| Formula | Space group | Case | Theory | Remark | Result |
|---|---|---|---|---|---|
| Bi2CeNi2Y | P-4m2, tetragonal | - | DFT (r2SCAN) | doubtful: it includes the strain energy of another functional's geometry | formation enthalpy -0.7 eV/atom |
| CaIrPb2 | Cmcm, orthorhombic | ε_biax = -2% in the (001) plane | HSEsol | - | average volume per atom 23 Å³/atom |
| N8Pb3Si3 | P-6, hexagonal | at the lattice parameters of Ge3Si3N8 | r²SCAN0 | - | calculated band gap 2.2 eV |
| Cs2HgRb2Sb2 | R-3m, rhombohedral | - | DFT-PBEsol | - | Debye temperature from elastic constants 94.85 K |